Calculated properties

We ran PBEsol on r2SCAN+rVV10 geometries on a freestanding (001)-oriented ZrO2 thin film 6 cation layers thick, cut from the ferroelectric orthorhombic Pca2_1 phase (polar axis ∥ c, H2O coverage of 1 per 27 Å² cell on each face, face signs from as-cut P) (remark: not checked against measurements; the film left that phase as it relaxed, and what it became depends on the search; sensitive to the arrangement of H) and found that its vacuum level (VL) offset of the +P face with respect to the −P face is -0.42 eV.

When atomic C on Br-precovered Mo(110) (6.2 Br/nm²) (slab cell with a surface area of 1.12 nm²) is calculated with rev-vdW-DF2 (remark: this method missed its lab check on clean surfaces), the formation energy relative to CH4(g) and H2(g) is 0.95 eV and the adsorption energy difference from the bare surface (positive if weaker) is 0.08 eV.

When Nb on Cu's site at the 1/2⟨110⟩ 60° dislocation in Cu (Fm-3m) (Burgers vector 1/2⟨110⟩, line along ⟨110⟩, glide plane (111), one defect per 7.6 Å of line) is calculated with RPBE on PBEsol geometries (remark: the same calculation in r2SCAN missed its lab check), the dislocation binding energy E_b (E_b > 0 means attraction) is 0.22 eV.

We ran r2SCAN+rVV10//rev-vdW-DF2 on conversion of one W(CH3)6(g) with 6 O2(g) to W(s), releasing 6 CO2(g) and 9 H2(g) (remark: this method missed its lab check, putting depositions too far uphill) and found that its electronic energy of reaction is -23.36 eV, its free energy of reaction, ΔG_r, at 200 °C and a partial pressure of 1 bar for each gas is -28.85 eV, its free energy of reaction, ΔG_r, at 300 °C and a partial pressure of 1 bar for each gas is -29.73 eV and its free energy of reaction, ΔG_r, at 400 °C and a partial pressure of 1 bar for each gas is -30.62 eV.

We ran RPBE//r2SCAN+rVV10 on the reaction SiH2CH3* + H* → SiH2* + CH4(g) (elimination from an adsorbed fragment; the group's CH3 leaves with the other site's H) at neighbouring atoms of two dimers in one row (Ge-SiH2CH3 and Ge-H) on otherwise H-covered Ge(001) with a (2×1) reconstruction (in-plane supercell area 2.56 nm²) (remark: not checked against measurements; a lower path may exist; a spin crossing wasn't calculated; a state with two lone dangling bonds may have a lower, spin-polarized form) and found that its barrier height is 2.49 eV.

We ran r²SCAN on an In atom (bonded to 6 O; 2.99 Å from the defect) at interstitial H (charge -1; as H on metal; nearest metals In at 1.9 Å, In at 2.1 Å, Ga at 2.8 Å, In at 3.0 Å and Ga at 3.0 Å) in non-crystalline In–Ga–Zn oxide with [In]:[Ga]:[Zn] = 1:4:1 (remark: not checked against measurements; a learned potential made the glass; usually not the lowest form at this charge; without the cell's charged background, about 0.2 eV higher per unit of positive charge; with the core hole its sign may differ) and found that its In 1s binding energy shift without final-state effects, relative to the In average in the defect-free film is -0.06 eV and its In 1s BE shift (initial state only, same atom, defective minus pristine) is 0.04 eV.

We ran optB88-vdW//rev-vdW-DF2 on the reaction MoHCp2* → MoCp2* + H* on Si-terminated hexagonal MoSi2(10-11) (remark: this method puts whole depositions too far uphill; the surface itself rearranges) and found that its surface reaction energy ΔE, each adsorbate in its own cell is -0.78 eV.

We ran RPBE on r2SCAN geometries on the recoil ejection of Hf from the surface of initially bare amorphous HfO2, then modified (O replaced by 2 F: 0.8 per nm²) (kick along the outward normal to the Hf atom, which has 5 Hf-O and 1 Hf-F bonds to the surface and lies 1.08 Å below the highest atom, 1.19 nm² cell at 0 K) (remark: not checked against measurements; a learned potential made the glass) and found that its unrelaxed binding energy of Hf (cost of removal as a neutral atom, all atoms fixed) is 22.48 eV.

When a C atom (in C9H24N3Zr; bonded to 2 H, N and C; one of 3 alike) of the adsorbed product of the step N-H* + Zr(NEtMe)4 → N-Zr(NEtMe)3* + HNEtMe on β-Si3N4(0001) with 6.0 NH2 and 6.0 NH per nm² (coverage 0.67 per nm²) is calculated with HSE06 ΔSCF on r2SCAN+rVV10 geometries (remark: not checked against measurements; the product may have lower forms), the core-level C 1s binding-energy shift relative to C bonded to 2 H, N and C in gaseous Zr(NEtMe)4 is -1.37 eV.

We ran r2SCAN+rVV10 on an M-phase (P21/c) HfO2 (-111) film with 6 layers of metal ions and vacuum on both sides (bare, doped with 1 La for Hf and 1 F for O per 44 Å² cell, dopants in the middle layers) (remark: not checked against measurements) and found that its layer-resolved mean bond-vector change on doping, cation layer 1 from either surface, face-averaged is 0.01 Å, its layer-resolved mean bond-vector change on doping, cation layer 2 from either surface, face-averaged is 0.06 Å and its layer-resolved mean bond-vector change on doping, cation layer 3 from either surface, face-averaged is 0.17 Å.

We ran HISS on a germanium dangling bond back-bonded to three germanium atoms near the interface of Al2O3 with Ge(001) (0.7 Å into the Ge from interface 1, the upper (001) face of Ge against Al2O3, total charge 0, reaction: Ge-H + H′2 → Ge-H′ + HH′) (remark: one path at one site in one model; an end point may not be fully relaxed; not checked against measurements) and found that its E_final − [E(isolated neutral passivated site) + E(H2, gas)] is 0.11 eV.

We ran HSE06 ΔSCF on an O atom (bonded to 1 H at 0.96 Å and 1 Si at 1.61 Å with an angle of 115°; 3.1 Å from the defect's centre; 4.5 Å into the amorphous SiO2 from the interface) at a Si dangling bond (backed by two O and one Si) with added F (charge 0; 1.6 Å into the amorphous SiO2 from the interface) in a stack of SiO2-covered Si(111) (remark: atoms' shifts narrowly missed their lab check; one small model of the interface) and found that its O 1s chemical shift relative to the same atom in the absence of the defect is -0.45 eV.

When an interstitial fluorine atom paired with a scandium substitutional on silicon in 4H-silicon carbide (P6_3mc) (4H polytype, charge -1, spin 1/2, on the quasi-cubic site of Si, about C1 symmetry, nucleus: C with 4 Si at 1.87 to 1.90 Å, 2.69 Å from the atom with the most spin) is calculated with PBEsol on HSE06 geometries (remark: this charge is never the stable one), the ¹³C Fermi contact term a is 22.2 MHz, the anisotropic ¹³C HFC A_aniso (A∥ = A_iso + 2A_aniso) is 8.45 MHz and the Voronoi spin population of the atom is 0.081 electrons.

We ran collision-limit rate theory on r2SCAN-D4//ωB97X-D3(BJ) on NiCl2(g) + (CH3)3CNH2(g) → Ni((CH3)3CNH)Cl(g) + HCl(g) (remark: the same calculation in ωB97M-V missed its lab check on rates; no saddle was found, and the real rate may be far lower; the pair may be trapped as a complex) and found that its upper-bound log₁₀[k_∞(100 °C)/(cm³ molec⁻¹ s⁻¹)] is -17.3, its upper-bound log₁₀[k_∞(200 °C)/(cm³ molec⁻¹ s⁻¹)] is -15.6, its upper-bound log₁₀[k_∞(300 °C)/(cm³ molec⁻¹ s⁻¹)] is -14.6 and its upper-bound log₁₀[k_∞(400 °C)/(cm³ molec⁻¹ s⁻¹)] is -13.8.

When an In atom (bonded to 5 O at 2.06 to 2.21 Å) (the higher in coupling of 2 such) in non-crystalline In-Zn oxide of metal composition In:Zn = 5:1 (quenched structure 5, no defects) is calculated with r²SCAN (remark: such values missed their lab check, which had only other elements; a learned potential made the glass), the indium-115 quadrupolar coupling C_Q is 221 MHz and the η_Q is 0.50.

When Re on Zn's site in MgZn7Se8 (F-43m) (an ordered alloy, on the 4b site with 4 Se neighbours at a mean 2.47 Å) is calculated with HSE (remark: spin-orbit coupling matters here, and is left out; less sure for a partly filled d or f shell; a charge may not be stable; the host's gap may be too narrow), the ε(3+/2+) − E_v is 0.05 eV and the E_c − ε(3+/2+) is 2.45 eV.

We ran HSE on a tungsten substitutional on hafnium in ordered Hf0.5Zr0.5O2 (Pc) (polar orthorhombic phase, Hf and Zr in alternate (001) planes, charge -2, spin 1, about C1 symmetry, nucleus: O with 2 Zr at 1.99 to 2.10 Å and 1 W at 2.07 Å, 2.07 Å from the atom with the most spin) (remark: this charge is never the stable one) and found that its isotropic ¹⁷O hyperfine constant A_iso is -1.85 MHz, its ¹⁷O dipolar hyperfine coupling T (A∥ = a_iso + 2T) is 3.05 MHz, its Voronoi spin population of the atom is 0.085 electrons and its integrated p spin density inside the atomic PAW sphere is 0.024 electrons.

When the dissociation of H2O* into OH* and H* on the Si-terminated HfSi(210) surface (lattice parameters b < c < a) is calculated with optB88-vdW//rev-vdW-DF2 (remark: not checked against measurements), the surface reaction energy ΔE, each adsorbate in its own cell is -0.60 eV.

When an O atom (neighbours Ga at 1.90 Å (which has 5 O), Ga at 1.99 Å (4 O), In at 2.13 Å (6 O), In at 2.43 Å (6 O); 2.79 Å from the defect) at an O vacancy (charge +2; the missing O was bonded to 1 In and 2 Ga; nearest metals Ga at 2.3 Å, Ga at 2.4 Å, In at 2.4 Å, Ga at 3.1 Å and Ga at 3.1 Å) in non-crystalline In-Ga oxide of metal composition In:Ga = 2:1 (smeared by 1 eV, energy axis anchored to the peak position measured for ZnO) is calculated with LAK with a full core hole on r2SCAN geometries (remark: such values missed their lab check; a learned potential made the glass; the structure isn't a minimum in HSE06; includes a lasting rearrangement of the glass), the O K-edge absorption onset at a cross section of 0.25 Mb is 531.24 eV, the centre of gravity of the oxygen K-edge X-ray absorption spectrum over 528–548 eV is 538.85 eV, the energy of the 1st of 4 peaks in the oxygen K-edge X-ray absorption spectrum is 532.4 eV, the O K-edge NEXAFS peak energy (2nd peak out of 4) is 534.6 eV, the O K-edge absorption peak energy (3rd of 4 peaks) is 540.6 eV and the photon energy of the 4th of 4 absorption maxima at the oxygen K edge is 546.9 eV.

When the band of the symmetric N-C stretch of CH3 bonded to N (one mode per cell) at the reacting site before the step O-H* + O-SiMe2(NMe2)* → (O)2SiMe2* + HNMe2 (earlier: SiMe2(NMe2)2 binds at O-H and loses NMe2 as HNMe2) on amorphous SiO2 surface with 4.1 OH groups per nm² (1.5 nm² per periodic cell) is calculated with r2SCAN+rVV10 (remark: one small patch, and a learned potential made the glass), the average bond length for the stretching mode is 1.469 Å, the bond-parallel Cartesian force constant k_∥ between the two bonded atoms is 18.8 eV/Å² and the relative weight of the specified vibration in the band is 55 %.

When a Si atom (bonded to 3 O and C) of intact adsorbed SiPh(OMe)3 on amorphous Al2O3 with a surface OH density of 7.2 nm⁻² (surface coverage 0.45 nm⁻²) is calculated with HSE06 ΔSCF on r2SCAN+rVV10 geometries (remark: not checked against measurements; one small patch, and a learned potential made the glass; the surface is metastable, as it has a lower form), the Si 2p3/2 binding energy shift with respect to Si bonded to 3 O and C in gaseous PhSi(OMe)3 is 0.72 eV.

We ran HSE06 on r2SCAN+rVV10 geometries on wurtzite AlN with Ga on 16.7% of the cation sites and Lu on 16.7% of the cation sites (stress-free, one quasi-random Al32Ga8Lu8N48 cell, uniform polarization reversal through the layered hexagonal structure) (remark: not checked against measurements) and found that its ΔE_sw (switching barrier) is 239.3 meV per formula unit.

When an O atom (in CHO2; bonded to C, and to Ga of the surface; one of 2 alike) of the adsorbed product of the step OH* + HCOOH → O2CH* + H2O on hydroxylated (010) surface of β-Ga2O3 with OH densities of 5.8 nm⁻² (terminal) and 5.8 nm⁻² (bridging) (surface coverage 0.73 nm⁻²) is calculated with PBEsol ΔSCF on r2SCAN+rVV10 geometries (remark: not checked against measurements; the product may have lower forms), the chemical shift ΔE_b of the oxygen 1s binding energy relative to oxygen bonded to carbon in HCOOH vapour is -1.65 eV.

We ran PBEsol on HSE06 geometries on As on N's site next to Fe on Ga's site in wurtzite GaN (P63mc) (charge -1, spin 2, about C1 symmetry, nucleus: Ga with 4 N at 1.90 to 1.96 Å, 3.26 Å from the atom with the most spin) (remark: the isotropic part lacks core polarization) and found that its isotropic hyperfine parameter a(⁶⁹Ga) is 13.6 MHz and its ⁶⁹Ga anisotropic hyperfine parameter b (A∥ = a + 2b) is 0.85 MHz.

When the monoclinic-phase (P21/c) HfO2 (001) capacitor with shorted Ta-terminated TaN(111) top and bottom electrodes (8 cation planes thick, clamped to the polar phase's lattice, twofold axis a along the polar phase's long axis, rock-salt TaN strained to fit the film, abrupt single-domain model) is calculated with r2SCAN+rVV10 (remark: not checked against measurements), the magnitude of E_⊥ in the film is 0.0 MV/cm.

When SiH4* on Mo3Si(110) (Si-terminated) with 5.9 I per nm² pre-adsorbed (slab cell with a surface area of 1.35 nm²) is calculated with rev-vdW-DF2 (remark: a rough estimate, and no saddle), the E_barrier for adlayer penetration, from the gas phase is 1.03 eV.

We ran r2SCAN+rVV10 on Fe_6 cluster on TiN(111) with F at 100% of the next-layer N sites (remark: an idealized termination; this method missed its lab check; reactions weren't searched for, so a lower one may exist) and found that its energy of the surface-bond-breaking configuration relative to the lowest-energy intact configuration is -1.27 eV.

When Ge–Si bond oxidation in GeH2(OH)-SiH3 (SiGe cluster model) by aqueous H2SO5 (extra explicit H2O: 3, etchant: 1 M and preassociated, oxidation: multistep) is calculated with r2SCAN-D4/SMD//B3LYP-D4 (remark: this method missed its lab check; in ωB97M-V/SMD it lies below a neighboring minimum, so is no barrier from that side), the ΔG‡(TS1) relative to separated reactants (Si–O formation + 2 H transfers, 25 °C) is 59.2 kJ mol⁻¹.

We ran rev-vdW-DF2 on adsorbed Pt(CH3)F5 on Pt(111) and found that its minimum adsorbate–surface F–Pt distance is 2.04 Å, its Pt–C bond length in the adsorbate is 2.02 Å and its length of the longest Pt-F bond within the adsorbed species is 2.25 Å.

When the gas-phase reaction HfCpCl3 + Si(OH)3(Si(OH)3) → Hf(Si(OH)3)Cl3 + Si(OH)3(cyclo[CHCHCHCHCH]) (second reactant: a molecular model of an oxygen vacancy, which is an Si-Si bond; surface modeled: silica) is calculated with ωB97X-D3(BJ) (remark: the new group bends back onto the metal, which a surface may not allow), the r_Si–C (new bond in product 2) is 1.88 Å, the Mayer bond order between the newly bonded Si and C atoms in the second product is 0.95 and the Hirshfeld charge of the silicon atom in the second product is 0.52 e.

When a freestanding (001)-oriented ZrO2 thin film 6 cation layers thick, cut from the ferroelectric orthorhombic Pca2_1 phase (polar c axis, 1×2 cell, 2 OH⁻ on the P+ face, 2 H⁺ on the P− face and 1 Si_Zr per 53 Å², Si in the P− surface cation layer) is calculated with r2SCAN+rVV10 (remark: not checked against measurements), the mean change on doping in the bond vectors of cation layer 1, counted from the polarization's positive face is 0.00 Å, the mean change on doping in the bond vectors of cation layer 2, counted from the polarization's positive face is 0.01 Å, the mean change on doping in the bond vectors of cation layer 3, counted from the polarization's positive face is 0.02 Å, the mean change on doping in the bond vectors of cation layer 4, counted from the polarization's positive face is 0.06 Å, the mean change on doping in the bond vectors of cation layer 5, counted from the polarization's positive face is 0.23 Å and the mean change on doping in the bond vectors of cation layer 6, counted from the polarization's positive face is 0.47 Å.

When an O atom (bonded to 2 In and 2 Zn; 3.46 Å from the defect) at interstitial H (charge +1; as a hydroxyl; nearest metals Zn at 2.5 Å, Zn at 2.5 Å, Zn at 2.7 Å, Zn at 2.7 Å and In at 2.8 Å) in non-crystalline In-Zn oxide of metal composition In:Zn = 1:2 is calculated with HSE06 on r2SCAN geometries (remark: such values missed their lab check; a learned potential made the glass), the NQCC C_Q for ¹⁷O is 1.84 MHz.